DFT results

[DFT-HSE06] TaCoIr2 (I-4m2): average volume per atom = 14 A^3/atom
[r²SCAN+rVV10] Ti2MoNi (Cmmm): N(E) within ~0.4 eV of EF = 0.870 states/eV per atom
[HSE12s] MgSc4Zr (P4/mmm): N(E) within ~0.2 eV of EF = 1.210 states/eV per atom
[DFT (LDA)] Sc2ZrMg (Pmm2): N(E) within ~0.2 eV of EF = 1.314 states/eV per atom, Fermi-surface average of vF = 2.118 10⁵ m/s